DFT results

Calculations on the (Sn_Hf + Sn_Hf) complex in baddeleyite-type HfO2 (charge +1, spin 1/2, about C1 symmetry, nucleus: O with 3 Hf at 2.04 to 2.19 Å, 2.65 Å from the atom with the most spin) with HSE yield an isotropic hyperfine parameter a for ¹⁷O of -14.6 MHz, an anisotropic part b of the ¹⁷O hyperfine interaction (A∥ = a_iso + 2b) of -14.5 MHz, a ¹⁷O NQCC of -1.91 MHz, a nuclear quadrupole coupling asymmetry η of 0.82, a Voronoi spin population of the atom of 0.084 electrons and a spin-up minus spin-down s occupation in the atom's PAW sphere of 0.002 electrons. With PBEsol on HSE06 geometries, we obtain for the (Cu_i + N_O) complex in sapphire (Al2O3) (charge +3, spin 3/2, about C1 symmetry, nucleus: O with 4 Al at 1.90 to 2.09 Å and 1 Cu at 1.98 Å, 3.9 Å from the atom with the most spin) an isotropic hyperfine parameter a for ¹⁷O of -7.03 MHz, an anisotropic part b of the ¹⁷O hyperfine interaction (A∥ = a_iso + 2b) of -4.99 MHz, a ¹⁷O NQCC of 2.22 MHz and a Voronoi spin population of the atom of 0.081 electrons. With HSE, we obtain for Cd on Zr's site in monoclinic ZrO2 (P21/c) (charge -1, spin 1/2, about C1 symmetry, nucleus: O with 3 Zr at 2.08 to 2.17 Å and 1 O at 2.39 Å, 2.39 Å from the atom with the most spin) (remark: this charge is never the stable one) an isotropic hyperfine parameter a for ¹⁷O of -33.6 MHz, an anisotropic part b of the ¹⁷O hyperfine interaction (A∥ = a_iso + 2b) of -30.9 MHz, a ¹⁷O NQCC of -2.57 MHz, a nuclear quadrupole coupling asymmetry η of 0.40, a Voronoi spin population of the atom of 0.185 electrons and a spin-up minus spin-down s occupation in the atom's PAW sphere of 0.005 electrons.